Computed values

Formula, Symmetry, System, Method, Result
AuCu5 intermetallic, P-62m, -, HSE, electronic density of states near the Fermi level (within about 0.2 eV) 0.242 states/eV per atom
MgGeH6, R-3, -, WC, frequency of the lowest Γ-point optical mode (negative values denote imaginary frequencies) 195.4 cm^-1
Sc2H2ClBr3, P3m1, -, PET-MAD-S 1.6+D3(BJ) (machine-learned potential), GH 22.96 GPa; E_VRH 56.95 GPa; C11 131.1 GPa; C12 33.97 GPa; C13 6.70 GPa; C33 38.43 GPa
In2Sn intermetallic, Fm-3m, -, PET-OMat-S (machine-learned potential), formation energy 0.01 eV per atom
SiCAs2, Pmn21, -, PBEsol+D3(BJ), electronic density of states near the Fermi level (within about 0.2 eV) 0.086 states/eV per atom
tetragonal CaTiO3 perovskite, -, sheared by +1.5% between the [100] and [001] axes, HSE, mean NN distance 2.039 angstrom; shortest Ca–X distance (X in the first shell) 2.433 angstrom; maximum distance from Ca to its first-shell neighbors 2.692 angstrom
FePt3, R-3m, on the lattice of MoPt3, EAM (force field), K0 163 GPa
Ba2Ir3Pt intermetallic, C2/c, -, GGA-PBEsol, mean atomic volume 20.0 Å³ per atom